BeAg2Cl4 in I-42m, #121 by PET-OMAD-S (machine-learned potential) → stiffness matrix element C44 4.70 GPa, highest phonon frequency at q = 0 for the cell used in the calculation 539.5 cm⁻¹, ν_VRH 0.426, polycrystalline longitudinal sound velocity 2.609 km/s, S-wave velocity of the polycrystalline material 0.937 km/s, Debye temperature from elastic wave velocities 108.8 K
SrScIn in P4/nmm, #129, (100) slab, 4.9 Å film by DFT-LDA → E_vac − E_VBM 1.9 eV
perovskite SrHfS3, (100) slab, 14.1 Å film by HISS+SOC → calculated E_gap 3.0 eV
Ge2Sb4STe7 in Pm, #6 by r2SCAN meta-GGA (remark: doubtful) → conduction-band effective mass 0.25 m₀
SiSn in Pmna, #53, (100) slab, 6.3 Å film, hydrogen-capped by DFT (PBEsol) → conduction band minimum below the vacuum level 3.6 eV
PdAg2GaF6 in P-1, #2 by OFR2 (remark: doubtful: the average over energy may be far from the value at the Fermi level itself, and can even change the other way) → average DOS within approximately ±0.4 eV of the Fermi level 0.279 states/eV per atom
MgCd2STe2 in P3m1, #156, (11-20) slab, 4.4 Å film by HSEsol → calculated min. direct gap 3.127 eV
Li2TlICl2 in I-42m, #121 by mBEEF (remark: doubtful) → conduction-band effective mass 1.52 m₀